{"compound": "clean Si(001)-(2×1) under −3.0% biaxial strain", "system": "reaction BH3(g) → BH2* + H* (dissociative adsorption) at the two atoms of one dimer (bare Si and bare Si), 2.22 nm² cell", "method": "r2SCAN+rVV10", "remark": "not checked against measurements", "precursor-state adsorption energy before reaction (negative = bound) [eV]": -2.12, "reaction energy ΔE, separated reactants → product [eV]": -2.08}